First-principles data

Ba₂Sr₂AsSbBr₂ in P2/m, No. 10 by HSE06 hybrid DFT (remark: doubtful) => electron effective mass 0.43 m0
GaAlBAs₃ in C222₁, No. 20 by GGA-PBEsol => electron effective mass 0.34 m0
Sb₄O₂S₂TeSe in Cm, No. 8 by r2SCAN+D3(BJ) => electron effective mass 0.28 m0
ordered In₀.₅Al₀.₅N in P3m1, No. 156 by GGA-PBEsol => electron effective mass 0.14 m0
NiZnSn₂O₆ in R3, No. 146 by HSE06 hybrid DFT => electron effective mass 0.26 m0
CsK₂Co₃Se₆ in C2/m, No. 12 by GGA-PBEsol (remark: doubtful) => electron effective mass 0.31 m0
SrAg2Se2 in P-3m1 by r2SCAN+D4 => electron effective mass 0.14 m0
Hf₂GeS₄Se₂ in Cm, No. 8 by HSE06+D3(BJ) => electron effective mass 0.52 m0